Formula & Space group & System & Method & Remark & Result \\
\hline
orthorhombic MnCoO$_{4}$ (manganese cobalt oxide) & No. 74 & (110)-oriented surface, 6.0 Å slab & r²SCAN & - & mean distance to the nearest neighbour 1.819 Å; distance between the film's outermost nuclei 4.478 Å; shortest distance between two atoms 1.749 Å \\
(100) antiperovskite Sr$_{3}$GeO surface & No. 62 & 7.1 Å slab & r²SCAN+D3(BJ)-ATM & - & electron affinity 1.77 eV \\
Mg2CdZn2Te5 & I-4m2 & - & GGA-PBEsol & - & bulk modulus 42 GPa \\
monoclinic Sc$_{4}$Ag$_{2}$HgAl intermetallic & No. 12 & - & GGA-PBEsol & - & volume 19.7 Å³ per atom \\
Rb3Cd2Cl7 & I4/mmm & - & SevenNet-l3i5 (machine-learned potential) & - & lowest optical phonon at the zone centre (negative if imaginary) 23.93 cm⁻¹ \\
monoclinic TiMoGe$_{4}$ (titanium molybdenum germanide) & No. 12 & point defect Zr$_{Ti}$, 1 of 6 replaced & r²SCAN+D3(BJ) & doubtful: it includes the strain energy of another functional's geometry & substitution energy -0.03 eV \\
tetragonal Zr$_{3}$ZnIn$_{2}$ intermetallic & No. 123 & point defect Pb$_{In}$, 1 of 18 replaced & GGA-PBEsol & - & density of states within about 0.4 eV of the Fermi level 0.766 states/eV per atom \\
cubic Mg$_{7}$TiH$_{16}$ (magnesium titanium hydride) & No. 225 & neutral point defect Vac$_{Mg}$ (site 1 of 2), 24-atom supercell & rMS-RPBEl & doubtful & spin polarisation near the Fermi level 53.65 % \\